We ran HSE06 with spin-orbit coupling where it matters, over all directions on zircon LuVO$_{4}$ and found that its electron band mass is 1.16 m_e.

We ran r2SCAN, over all directions on PbHgO$_{2}$ (space group R$\bar{3}$m) and found that its electron band mass is 0.44 m_e.

When CsTlO$_{2}$ (space group P6$_{3}$/mmc) is calculated with r2SCAN, without spin-orbit coupling, over all directions, the electron band mass is 0.35 m_e.

We ran r2SCAN+rVV10 on tetragonal GaNaTe2 (space group I4/mcm) and found that its electron band mass is 0.23 m_e.

When Cs$_{2}$Zn$_{3}$SnP$_{4}$ (space group Ibam) is calculated with r2SCAN+rVV10, without spin-orbit coupling, over all directions, the electron band mass is 0.27 m_e.

We ran r2SCAN+rVV10 on Tb$_{3}$NS$_{3}$ (space group Pnma) and found that its electron band mass is 0.51 m_e.

When chalcopyrite CuAlSe$_{2}$ is calculated with r2SCAN, without spin-orbit coupling, over all directions, the electron band mass is 0.16 m_e.

We ran r2SCAN, over all directions on tetradymite (Bi2Te2S) (space group R-3m) and found that its electron band mass is 0.12 m_e.

When Li$_{3}$Ni$_{4}$SbO$_{8}$ (space group C2/m) is calculated with r2SCAN+rVV10, the electron band mass is 1.89 m_e.

When CaTa$_{2}$O$_{6}$ (space group Pnma) is calculated with HSE06 with spin-orbit coupling where it matters, over all directions, the electron band mass is 1.59 m_e.

When SrGe2O5 (space group Cmce) is calculated with HSE06 with spin-orbit coupling where it matters, over all directions, the electron band mass is 0.32 m_e.

When Cd$_{2}$V$_{2}$O$_{7}$ (space group C2/m) is calculated with HSE06 with spin-orbit coupling where it matters, over all directions, the electron band mass is 1.64 m_e.

We ran r2SCAN on GaGeO$_{3}$ (space group P$\bar{3}$1m) and found that its electron band mass is 0.30 m_e.

We ran r2SCAN, without spin-orbit coupling, over all directions on Au$_{2}$GeO$_{3}$ (space group P2$_{1}$2$_{1}$2$_{1}$) and found that its electron band mass is 0.71 m_e.

We ran HSE06 with spin-orbit coupling where it matters, over all directions on Mg$_{2}$ZnO$_{3}$ (space group P$\bar{3}$m1) and found that its electron band mass is 0.34 m_e.

When NaNiIO$_{6}$ (space group P312) is calculated with r2SCAN+U+rVV10, without spin-orbit coupling, over all directions, the electron band mass is 4.26 m_e.

When Mg$_{3}$ZnSe$_{4}$ (space group P$\bar{4}$3m) is calculated with r2SCAN+rVV10, without spin-orbit coupling, over all directions, the electron band mass is 0.20 m_e.

We ran r2SCAN on Ca2GaSbN4 (space group Pmn21) and found that its electron band mass is 0.23 m_e.

We ran r2SCAN+rVV10 on Ca$_{2}$HfO$_{4}$ (space group Pbam) and found that its electron band mass is 0.71 m_e.

We ran r2SCAN on HfTiO$_{4}$ (space group P$\bar{1}$) and found that its electron band mass is 6.68 m_e.

When KAlMo2O8 (space group P-3m1) is calculated with r2SCAN+rVV10, without spin-orbit coupling, over all directions, the electron band mass is 6.36 m_e.

We ran HSE06 with spin-orbit coupling where it matters, over all directions on Ba$_{2}$SrUO$_{6}$ (space group R$\bar{3}$) (remark: or more) and found that its electron band mass is 50.00 m_e.

We ran r2SCAN, without spin-orbit coupling, over all directions on Cd$_{4}$ZnS$_{5}$ (space group P6$_{3}$mc) and found that its electron band mass is 0.18 m_e.

We ran r2SCAN+rVV10, without spin-orbit coupling, over all directions on Li2CdGeO4 (space group Pmn21) and found that its electron band mass is 0.37 m_e.

When InTaO$_{3}$ (space group C2/m) is calculated with r2SCAN, the electron band mass is 0.65 m_e.

When Ba$_{4}$In$_{6}$O$_{13}$ (space group Iba2) is calculated with HSE06 with spin-orbit coupling where it matters, over all directions, the electron band mass is 0.31 m_e.

When Ba$_{2}$ZnGe$_{2}$O$_{7}$ (space group P$\bar{4}$2$_{1}$m) is calculated with r2SCAN+rVV10, the electron band mass is 0.40 m_e.

When BaTiO3 (P4mm) is measured, the electron mass is 6.5 m_e. When hexagonal BaTiO$_{3}$ is calculated with HSE06 with spin-orbit coupling where it matters, over all directions, the electron band mass is 0.77 m_e.

We ran HSE06 with spin-orbit coupling where it matters, over all directions on perovskite YGaO3 (space group Pnma) and found that its electron band mass is 0.46 m_e.

When Zn$_{3}$Ta$_{2}$O$_{8}$ (space group C2/c) is calculated with r2SCAN+rVV10, the electron band mass is 0.82 m_e.

We ran HSE06 with spin-orbit coupling where it matters, over all directions on ZnBeSi2N4 (space group Pc) and found that its electron band mass is 0.42 m_e.

We ran r2SCAN on ilmenite-type LiAsO$_{3}$ and found that its electron band mass is 0.56 m_e.